DFT results

Within LDA, AlGa3N2PSb (No. 8) (1/1 superlattice) is found to have a V/N of 17.0 Å3/atom.
SrLaPd4Ge4 (Pmmn) (2 + 2 superlattice) was studied in r²SCAN, where its N(E) within ~0.4 eV of EF equals 0.549 states/eV per atom.
Within MACE-MPA-0 (machine-learned potential), CdHg4MgSe6 (No. 5) (1/1 superlattice) (remark: doubtful: it relaxed to a cell whose proportions differ from the given one's by over 8%) is found to have an isotropic shear modulus μ (Hill approximation) of 9.49 GPa and a Young's modulus E in the Hill approximation of 24.13 GPa.
Within LDA, C3HfSi2 (No. 186) is found to have an E_f of -0.09 eV atom⁻¹.
Within GGA-PBE, AsGaInN (No. 25) is found to have a N(E) within ~0.4 eV of EF of 0.216 states/eV per atom.
A two-dimensional (2D) nanosheet of zirconium(IV) sulfide (2L, θ = 180°, S atop S) was studied in PET-MAD-S 1.6+D3(BJ) (machine-learned potential), where its interlayer binding energy of the bilayer equals 0.235 J m⁻².
Within GGA-PBE, Ge2LaNi2 (No. 139) is found to have an E_f of -0.69 eV atom⁻¹.
Measurements on RbCl (Fm-3m) find a Debye temperature of 165 K (calorimetric, low-temperature limit). Measurements on RbCl (NaCl structure, Fm-3m) find a transverse speed of sound of 1.657 km/s (polycrystal, derived from elastic constants and density, VRH average). Measurements on RbCl (rock salt, Fm-3m) find a longitudinal speed of sound of 3.094 km/s (300 K, Hill average from single-crystal stiffnesses, ultrasonic pulse). CsCl-type rubidium chloride was studied in LDA, where its vL (polycrystal) equals 3.583 km/s, its shear sound speed (polycrystalline) equals 2.044 km/s and its ΘD (elastic) equals 225.1 K.